Computed values

## Ga5O6 (space group P2/m, no. 10)
r²SCAN results
average volume per atom: 11.5 A^3/atom